Calculated properties

With DFT (PBEsol), we obtain for anatase TiO2 with 1 Nd for Ti and 1 Ta for Ti in 16 formula units (lowest arrangement found, stress-free, space group P1) (remark: not checked against measurements) an ω$_{min}$ of the optical phonons at Γ (48-atom cell, nonanalytic term excluded) of 53 cm⁻¹ and a highest optic-mode wavenumber at the Brillouin-zone centre (cell of 48 atoms, LO–TO splitting omitted) of 905 cm⁻¹. With DFT (PBEsol), we obtain for perovskite BaTiO3 with 2 Sr for Ba and 2 Zr for Ti in 8 formula units (one quasi-random cell, stress-free, space group Cm) (remark: not checked against measurements) an ω$_{min}$ of the optical phonons at Γ (40-atom cell, nonanalytic term excluded) of 44 cm⁻¹ and a highest optic-mode wavenumber at the Brillouin-zone centre (cell of 40 atoms, LO–TO splitting omitted) of 828 cm⁻¹.